Simulation summary

crystal	space group	functional	result
C10H8AgN2O10V4	P-1	r2SCAN+rVV10	atomic volume 11 A^3/atom
La2BeGa2O7	P-42_1m	HSE	computed minimum direct band gap 5.50 eV; computed band-gap energy (incl. SOC) 5.48 eV